First-principles data

When neutral antisite Rh on the Y sublattice in tetragonal YSc₂Rh₃ intermetallic (P4/mmm) (supercell size: 24 atoms) is calculated with DFT-PBEsol, the density of states within about 0.4 eV of the Fermi energy is 0.576 states/eV per atom.

When orthorhombic tantalum nickel germanide (TaNiGe) (Pnma) is calculated with TM, the density of states within about 0.4 eV of the Fermi energy is 0.555 states/eV per atom.

When Mg2ZnCdS4 (Cm) is calculated with DFT-r2SCAN, the mean atomic volume is 22.5 Å³ per atom.

We ran DFT-PBEsol on a (110) slab of tetragonal titanium tungsten chromium nitride (TiWCr₂N₂) (P4mm) (t_film = 8.3 Å) and found that its computed bandgap energy is 0.00 eV.

We ran PET-MAD-S 1.6 (machine-learned potential) on a (001) slab of monoclinic thallium zinc chloride (TlZnCl₃) (C2/m) (t_film = 9.7 Å) and found that its specific surface energy is 0.08 J m⁻².

We ran r²SCAN+SOC on a (110) slab of orthorhombic Mg₃PtPd intermetallic (Cmcm) (t_film = 8.8 Å) (remark: doubtful: it includes the strain energy of another functional's geometry) and found that its specific surface energy is 1.23 J m⁻².

When a substitutional Zn impurity at the Al site in hexagonal TiCu₃Al₂ intermetallic (P6₃/mmc) (1/12 substitution) is calculated with DFT-HSE06, the density of states within about 0.4 eV of the Fermi energy is 0.373 states/eV per atom.

When a (010) slab of monoclinic Y₂Fe₂CSn₂ (C2/m) (t_film = 6.1 Å) is calculated with DFT-r2SCAN, the total magnetic moment per atom is 0.68 μB per atom.

We ran MACE-MPA-0 (machine-learned potential) on orthorhombic hafnium tantalum germanide (HfTaGe) (Pnma) and found that its G_H is 92.08 GPa, its Young's modulus (Voigt–Reuss–Hill average) is 236.3 GPa, its highest zone-center phonon frequency of the computed cell is 241.8 cm-1, its Poisson's ratio (Hill) is 0.283, its polycrystalline P-wave velocity is 4.781 km/s and its polycrystalline transverse sound velocity is 2.630 km/s.

We ran optPBE-vdW on a (112̄0) slab of trigonal SrAu₂AgZn₂ intermetallic (P3̄m1) (t_film = 6.7 Å) and found that its work function Φ is 3.88 eV.

We ran DFT-r2SCAN on LaSc2Al2 (P4/mbm) and found that its mean atomic volume is 23.0 Å³ per atom.

We ran DFT-PBEsol on a (101̄0) slab of trigonal strontium zinc oxide (SrZnO₂) (P3₁21) (t_film = 11.4 Å) and found that its specific surface energy is 0.99 J m⁻².

When a (112̄0) slab of hexagonal ordered Mg₂IrGe₀.₅Si₀.₅ (P6̄m2) (t_film = 10.5 Å) is calculated with MS0, the work function Φ is 4.30 eV.

When a substitutional P impurity at the As site (3-fold site) in rhombohedral tetraarsenic triselenide (As₄Se₃) (R3̄m) (1/28 substitution) is calculated with r²SCAN+D3(BJ) (remark: doubtful: it includes the strain energy of another functional's geometry), the substitution energy E_sub is 0.27 eV.

We ran DFT-r2SCAN on a neutral Mn vacancy (next to 3 Ge, 2 Mn and 3 Si) in Mn10Ge3Si3 (P-62m) (32-atom cell) and found that its average outward relaxation of the first-neighbor shell around the defect is -0.057 Å and its largest atomic shift in the host crystal is 0.139 Å.

When orthorhombic ordered Cs₀.₂Rb₀.₈Br (Immm) is calculated with DFT-PBEsol, the compression modulus is 14 GPa.

We ran HSEsol on neutral antisite Al on the Fe sublattice in tetragonal LuFe₄Al₈ intermetallic (I4/mmm) (supercell size: 26 atoms) and found that its density of states within about 0.4 eV of the Fermi energy is 0.304 states/eV per atom, its spin polarization ratio near the Fermi energy is -27.02 %, its total magnetic moment per cell is 14.49 μB and its maximum atom-resolved spin moment is 2.595 μB.

We ran DFT-r2SCAN on a substitutional Ti impurity at the Ta site (6-fold site) in hexagonal ZrTa₂ intermetallic (P6₃/mmc) (1/24 substitution) and found that its substitution energy E_sub is 0.29 eV.

We ran DFT-r2SCAN on a substitutional Cr impurity at the Ni site in trirutile nickel tantalate (doped with 12.5% chromium) and found that its total magnetic moment per cell is 16 μB and its maximum atom-resolved spin moment is 2.562 μB.

When a substitutional Ni impurity at the Pd site in rhombohedral SrMgPdAg intermetallic (R3m) (1/8 substitution) is calculated with DFT-r2SCAN, the lattice parameter a is 4.606 Å, the unit-cell edge length c is 16.00 Å, the mean dopant–neighbour distance over the 10 closest atoms is 2.982 Å and the lattice volume change on a per-atom basis is -0.434 %.

We ran optB88-vdW on a neutral interstitial Li atom in trigonal ordered Rb₁.₅K₀.₅NaBi (P3m1) (32-atom supercell, elemental reference states) (remark: doubtful: it includes the strain energy of another functional's geometry) and found that its formation energy E_f is 0.70 eV.

When hexagonal Ti₃Ru₂Sn₃ intermetallic (P6̄2m) is calculated with DFT-HSE06 (remark: doubtful: it includes the strain energy of another functional's geometry), the ΔH_f is -0.50 eV per atom.

When a (100) slab of orthorhombic Cu₂Zn₃ intermetallic (Fdd2) (t_film = 4.3 Å) is calculated with HSEsol (remark: doubtful), the density of states within about 0.2 eV of the Fermi energy is 0.254 states/eV per atom.

We ran DFT-r2SCAN on a substitutional Cd impurity at the Sb site in tetragonal hafnium antimonide (Hf₂Sb) (I4/mmm) (1/16 substitution) and found that its substitution energy E_sub is 1.49 eV.

We ran DFT-PBEsol on a neutral Ga vacancy (next to 1 As and 3 P) in In2Ga4P3As3 (P1) (24-atom cell) and found that its computed HOMO-LUMO energy gap ΔE_HL is 0.000 eV.

We ran DFT-HSE06 on a substitutional As impurity at the Si site (site 2 of 2) in hexagonal magnesium silicide (Mg₂Si) (P6̄2m) (1/18 substitution) (remark: doubtful) and found that its substitution energy E_sub is -1.48 eV.

When TiNb2Mn3 (P4/mmm) is calculated with DFT-PBEsol, the mean atomic volume is 13.5 Å³ per atom.

We ran r²SCAN+D3(BJ)-ATM+SOC on a neutral N vacancy (site 4 of 4) in Zr4VCN4 (P1) (30-atom cell, from the pure elements) (remark: doubtful: it includes the strain energy of another functional's geometry) and found that its formation energy E_f is 3.67 eV.

We ran PET-OMat-S (machine-learned potential) on a neutral Pd vacancy (site 3 of 5) in MnPd14Ag (P4/mmm) (32-atom cell, from the pure elements) and found that its formation energy E_f is 1.23 eV.

When a neutral O vacancy (site 2 of 3) in Sr2CuB2O6 (P21/c) (44-atom cell) is calculated with DFT-PBEsol, the computed maximum bandgap in the neighbourhood of the Fermi energy is 1.149 eV and the computed HOMO-LUMO energy gap ΔE_HL is 0.030 eV.

When a (112̄0) slab of rhombohedral gadolinium copper oxide (GdCuO₂) (R3̄m) (t_film = 5.4 Å) is calculated with SevenNet-l3i5 (machine-learned potential), the specific surface energy is 0.98 J m⁻².

We ran HSE06+D3 on a sheet of rhombohedral hafnium platinum sulfide (HfPt₂S₆) (R3̄) (1-layer) and found that its ionisation energy is 6.80 eV.